## V5Ni [P-1]
DFT-PBEsol results
atomic volume: 12.5 Å³ per atom

## orthorhombic tridymite (silica) [C222₁], -3% strain applied along the [001] axis
PBEsol0 results
calculated band gap: 8.23 eV
measured: unstrained SiO2 (hexagonal, P3121): band gap 8.9 eV (direct)